At the LAK on r2SCAN geometries level, a Ga atom (bonded to 4 O at 1.83 to 1.89 Å) (the higher in coupling of 2 such) in amorphous In-Ga-Zn-O (In:Ga:Zn = 1:4:1) (defect-free, quenched sample 4) (remark: such values missed their lab check; a learned potential made the glass) shows a NQCC C_Q for Ga-71 of 16.1 MHz.
At the HSE06 on r2SCAN geometries level, a Ga atom (bonded to 5 O; 2.68 Å from the defect) at interstitial H (charge -1; as a hydroxyl; nearest metals Ga at 2.5 Å, Zn at 2.6 Å, Ga at 2.7 Å, Zn at 2.8 Å and Ga at 3.0 Å) in amorphous Ga-Zn-O with Ga:Zn = 5:1 (remark: such values missed their lab check; a learned potential made the glass; metals trap two of the electrons) shows a NQCC C_Q for Ga-71 of -19.4 MHz.
According to LAK on r2SCAN geometries, a Ga atom (bonded to 4 O; 3.67 Å from the defect) at an O vacancy holding one H (charge +1; as H on metal; the missing O was bonded to 1 In and 2 Ga; nearest metals Ga at 1.6 Å, Ga at 2.0 Å, In at 2.5 Å, Ga at 3.3 Å and Ga at 3.6 Å) in amorphous In-Ga-O with In:Ga = 1:5 (remark: such values missed their lab check; a learned potential made the glass) has a NQCC C_Q for Ga-71 of 22.6 MHz.
At the r²SCAN level, a Ga atom (bonded to 4 O; 2.46 Å from the defect) at interstitial H (charge -1; as a hydroxyl; nearest metals Ga at 2.5 Å, Zn at 2.5 Å, Zn at 2.5 Å, Zn at 2.6 Å and Ga at 2.7 Å) in amorphous Ga-Zn-O with Ga:Zn = 2:1 (remark: such values missed their lab check; a learned potential made the glass; metals trap two of the electrons; includes a lasting rearrangement of the glass; the sign means little, as η is near 1) shows a NQCC C_Q for Ga-71 of -11.9 MHz and a η_Q of 0.93.